Simulation summary

Q: What does r²SCAN give for a pair made of a nitrogen interstitial and a hydrogen interstitial in monoclinic HfO2 (space group P2_1/c) (spin state with total moment 0 μB for defect charge +2 and 1 μB for defect charge +1, metastable form of the defect at charge +2) (remark: a lower electronic state was found; one charge is never the lowest (negative U); one vibration describes it poorly; the host also self-traps holes; such barriers missed their lab check, and real ones can be far lower)?
A: The classical barrier for hole capture at charge state +1 (configuration-coordinate diagram) is 0.16 eV.

Task: estimate the transition-state theory on r²SCAN+rVV10 result for a single Pt atom adsorbed on graphene (remark: this method missed its lab check on barriers).
Answer: hopping rate per path in the easiest direction at 25 °C 2.2e+09 s⁻¹, hopping rate per path in the easiest direction at 100 °C 8.5e+09 s⁻¹, hopping rate per path in the easiest direction at 250 °C 4.1e+10 s⁻¹ and hopping rate per path in the easiest direction at 400 °C 9.7e+10 s⁻¹

Q: What does r²SCAN+rVV10 give for a slab model of the orthorhombic Pca21 ZrO2 (101) surface (free-standing, 8 cation layers) (ε_biaxial = -3%, bare slab, polar axis ∥ [001], +/− faces defined by as-cut P) (remark: this method missed its lab check; the film left that phase as it relaxed, and what it became depends on the search)?
A: The relative change in interlayer spacing from the bulk value for cation layers 7 and 8 (layer 1 at the positive face of the polarisation) is -9.6 %.

Q: What does r²SCAN+rVV10 give for one H2O molecule in amorphous TiO2 (at one cell's lowest site, centred 2.32 Å from the nearest atom of the undisturbed glass, closest contact H to O 1.95 Å) (remark: not checked against measurements; a learned potential made the glass; for the intact gas, which may also react with the glass)?
A: The solution energy E_sol (gas-phase reference, negative = bound) is -1.04 eV and the ZPE term in the dissolution energy is 0.13 eV.

Task: estimate the r²SCAN+rVV10 result for H2O adsorbed on a full inhibitor layer of pivalic acid (bound by tBuCOOH + NH2* → C5H9O2* + NH3; 3.4 per nm²) on amorphous Si3N4 with surface densities of 4.3 NH2 and 4.3 NH per nm² (1.16 nm² periodic slab model) (remark: one patch of a glass that a learned potential made; the slab has a lower form).
Answer: shortest O–H distance between the molecule and the surface (O in the molecule, H in the surface) 1.79 Å, shortest H–O distance between the molecule and the surface (H in the molecule, O in the surface) 1.82 Å and total Bader charge of the adsorbed molecule 0.00 e

Task: estimate the PBE0-D3(BJ)//ωB97X-D3(BJ) result for the gas-phase dissociative electron attachment e⁻ + nHexNH2 → CH3CH2CH2CH2CH2 + CH2NH2⁻ (parent molecule: hexylamine) (remark: not checked against measurements).
Answer: thermochemical threshold at 0 K 4.02 eV

Q: What does DD-r²SCAN + one-dimensional multiphonon theory with HSE06 coupling give for an iron interstitial in alpha-quartz SiO2 (spin state with total moment 3 μB for defect charge +1 and 4 μB for defect charge 0, metastable form of the defect at charge 0) (remark: from an extrapolated curve; other routes probably dominate; near or past the s-wave limit, so it only shows fast capture; such values missed their lab check badly, and real capture can be far faster)?
A: The direct nonradiative multiphonon electron capture cross section at T = 300 K, initial charge state +1 is 4.6e-12 cm².

Q: What does r²SCAN+rVV10//rev-vdW-DF2 give for Cu3 P1 (space group P6_3cm) (remark: not checked against measurements)?
A: The free energy of formation from the elements (solid Cu + black phosphorus) at 200 °C, harmonic approximation is -0.090 eV per atom, the free energy of formation from the elements (solid Cu + black phosphorus) at 300 °C, harmonic approximation is -0.098 eV per atom and the free energy of formation from the elements (solid Cu + black phosphorus) at 400 °C, harmonic approximation is -0.106 eV per atom.